With PET-OMAD-S (machine-learned potential), we obtain for Au8HfSc5 (No. 65) a volume of 18.7 Å³ per atom.
With MACE-MPA-0 (machine-learned potential), we obtain for Hf2O3S3Zr2 (No. 8) a volume of 15.8 Å³ per atom.
With PET-MAD-S 1.6 (machine-learned potential), we obtain for NbRhAu (I4mm) a volume of 16.4 Å³ per atom.
Calculations on S2Se2SnTa (No. 2) with HSE06+D3(BJ) yield a volume of 22.1 Å³ per atom.
With r2SCAN, we obtain for Ag3Bi2FrK2 (No. 166) a volume of 34.6 Å³ per atom.
With EAM (force field), we obtain for CoAgAl5 (Cm) (remark: doubtful: it relaxed to a cell whose proportions differ from the given one's by over 8%) a volume of 15.8 Å³ per atom.
Calculations on GdGeNi4 (No. 65) with MACE-MPA-0 (machine-learned potential) yield a volume of 14.3 Å³ per atom.
With r2SCAN+rVV10, we obtain for CoSiSr (No. 129) a volume of 22.5 Å³ per atom.
With SevenNet-l3i5 (machine-learned potential), we obtain for Sc3AgRh2Ge3 (Amm2) a volume of 17.4 Å³ per atom.
Calculations on Ag3AuTi3 (No. 63) with PBEsol yield a volume of 16.4 Å³ per atom.
With rev-vdW-DF2, we obtain for NiPd2PtS8 (No. 12) a volume of 18.9 Å³ per atom.
Calculations on Pd5Se (P-1) with MS-B86bl yield a volume of 15.1 Å³ per atom.
With PBEsol, we obtain for AlMgY (No. 194) a volume of 22.3 Å³ per atom.
With PBEsol, we obtain for Bi4EuMg2Sr (No. 63) a volume of 29.8 Å³ per atom.
With PBEsol, we obtain for InGa6P3NSb3 (Cm) a volume of 22.4 Å³ per atom.
With rigid-ion Morse (force field), we obtain for ordered Si0.75Ge0.25O2 (No. 18) a volume of 14.6 Å³ per atom.